First-principles data

PBEsol on HSE06 geometries gives the Si vacancy in alpha-quartz silica in P3221 (charge -1, spin 1/2, about C1 symmetry, nucleus: O with 2 Si at 1.61 Å, 2.5 Å from the atom with the most spin) (remark: this charge is never the stable one) a Fermi contact hyperfine coupling a_iso of ¹⁷O of -14.2 MHz, a ¹⁷O dipolar hyperfine coupling T (A∥ = a_iso + 2T) of -9.01 MHz, a ¹⁷O quadrupolar coupling constant C_Q of -5.05 MHz and a Voronoi spin population of the atom of 0.052 electrons.
PBEsol on HSE06 geometries gives an interstitial Mo atom in baddeleyite-type hafnia (charge +3, spin 1/2, about C1 symmetry, nucleus: O with 1 Mo at 2.03 Å and 3 Hf at 2.14 to 2.22 Å, 2.03 Å from the atom with the most spin) a Fermi contact hyperfine coupling a_iso of ¹⁷O of -0.14 MHz, a ¹⁷O dipolar hyperfine coupling T (A∥ = a_iso + 2T) of -5.33 MHz, a ¹⁷O quadrupolar coupling constant C_Q of -2.29 MHz and a Voronoi spin population of the atom of 0.040 electrons.